CH$_7$P$_7$O$_4$ in Pc, at 3 gigapascals / rVV10 / longest P bond length in the first coordination shell: 2.295 angstrom / volume strain ε$_V$: -13.26 %